MgCuPtZn3 (Amm2) | WC (remark: doubtful: it includes the strain energy of another functional's geometry) | energy of mixing from MgPt2Zn3 and MgCu2Zn3 in the P6/mmm structure -23.63 meV/atom